{"formula": "ordered NaMg₀.₅Cd₀.₅", "sg": "P6₃/mmc", "case": "+3% [11̄00] uniaxial strain", "xc": "DFT (LDA)", "frequency of the lowest Γ-point optical mode (negative values denote imaginary frequencies) [cm⁻¹]": 38.96}